First-principles data

PET-OMat-S (machine-learned potential) run on ZrCS (C2/m, #12) finished: average volume per atom = 15.1 A^3/atom
GGA-PBEsol run on orthorhombic perovskite CaRuO3(100) slab, d_slab = 8.3 Å finished: surface energy σ = 1.40 J m⁻²
r²SCAN run on L10 NiFe(110) slab, d_slab = 14.0 Å finished: DOS within ~0.2 eV of E_F = 0.651 states/eV per atom, spin polarization near E_F = -70.03 %, maximum local spin moment = 3.157 Bohr magnetons
GGA-PBEsol run on Ti3Nb3Bi2(10-10) slab (R32, #155), d_slab = 6.5 Å finished: work function Φ = 3.72 eV
r²SCAN run on 1T-NbS2, +1% biaxial strain in the (0001) plane finished: DOS within ~0.4 eV of E_F = 0.501 states/eV per atom
r²SCAN run on Ca6Ge2SO (C2/m) finished: B_0 = 50 GPa
HSE06@PBE run on LaYO3(11-20) slab (P3m1, #156), d_slab = 7.6 Å finished: IP = 5.34 eV
r²SCAN run on ZrNi, (001)-cut slab, approx. thickness 8 Å, Pt instead of the outermost Ni finished: work function Φ = 4.24 eV
GGA-PBEsol run on CoPtNiAl3(010) slab (Amm2, #38), d_slab = 6.2 Å finished: surface energy σ = 1.73 J m⁻²
PET-MAD-S 1.6 (machine-learned potential) run on Ag2Mg4Ga2Se3S5 (P1, #1) finished: isotropic aggregate V_S = 2.215 km s⁻¹, Debye temperature from elastic constants = 259.1 K
GGA-PBEsol run on WC-type MoC(11-20) slab, d_slab = 7.2 Å finished: mean nearest-neighbor separation = 2.101 angstrom, film thickness (nucleus to nucleus) = 5.596 angstrom, minimum interatomic distance = 2.022 angstrom
r²SCAN run on B2 AgCd finished: a-axis lattice constant = 3.348 angstrom, ρ_calc = 9.750 g/cc, mean nearest-neighbor separation = 2.899 angstrom, minimum interatomic distance = 2.899 angstrom [experiment: a = 3.32 Å (CsCl type)]